* C54 TiSi2 [Fddd]: vdW-DF-cx ΔE<sub>f</sub> -0.62 eV per atom; vs experiment: formation enthalpy = -42.9 kcal/mol (298 K)
* cotunnite-type SrH<sub>2</sub>: PBE ΔE<sub>f</sub> -0.54 eV per atom; vs experiment: formation enthalpy = -180.5 kJ/mol (298 K)
* defect chalcopyrite Ga<sub>2</sub>ZnS<sub>4</sub>: PBE ΔE<sub>f</sub> -0.74 eV per atom
* tetragonal ZnF<sub>2</sub>: revPBE+D3 ΔE<sub>f</sub> -2.17 eV per atom; vs experiment: formation enthalpy = -736.4 kJ/mol (298 K)
* FeB-type YNi [Pnma]: PBE ΔE<sub>f</sub> -0.44 eV per atom
* GaZrPd<sub>2</sub> [Fm-3m, no. 225]: MACE-MPA-0 (a learned potential that was trained on PBE), at its own relaxed structure and not DFT's ΔE<sub>f</sub> -0.73 eV per atom
* Ir<sub>2</sub>Lu [Fd-3m, no. 227]: HSE06, corrected for spin-orbit coupling ΔE<sub>f</sub> -0.87 eV per atom
* kagome Sn<sub>2</sub>Fe<sub>3</sub>: HSE06 ΔE<sub>f</sub> 0.00 eV per atom
* CuP<sub>2</sub> [P2<sub>1</sub>/c, no. 14]: r²SCAN+D3 ΔE<sub>f</sub> -0.17 eV per atom; vs experiment: formation enthalpy = -29 kcal/mol (298 K)
* Re<sub>2</sub>O<sub>7</sub> [P2<sub>1</sub>2<sub>1</sub>2<sub>1</sub>, no. 19]: r²SCAN+D3 (remark: D3 may have made this false) ΔE<sub>f</sub> -1.64 eV per atom; vs experiment: formation enthalpy = -1240.1 kJ/mol, or -1.4281 eV/atom (298 K)
* zircon-type VYbO<sub>4</sub>: PBE+D3 ΔE<sub>f</sub> -2.74 eV per atom
* Ni<sub>12</sub>Yb<sub>2</sub>P<sub>7</sub> [P-6, no. 174]: revPBE+D3 ΔE<sub>f</sub> -0.87 eV per atom
* defect chalcopyrite Ga<sub>2</sub>ZnSe<sub>4</sub>: r²SCAN0 ΔE<sub>f</sub> -0.87 eV per atom
* magnetoplumbite (Fe<sub>12</sub>PbO<sub>19</sub>): RPBE ΔE<sub>f</sub> -1.14 eV per atom
* melilite-type MgCa<sub>2</sub>Si<sub>2</sub>O<sub>7</sub>: vdW-DF2 ΔE<sub>f</sub> -3.25 eV per atom; vs experiment: formation enthalpy = -3.3387 eV/atom (akermanite, 298 K, calorimetry)
* rock-salt RbH: PBE0 ΔE<sub>f</sub> -0.20 eV per atom; vs experiment: formation enthalpy = -52.3 kJ/mol, or -0.271 eV/atom (single crystal, 298 K)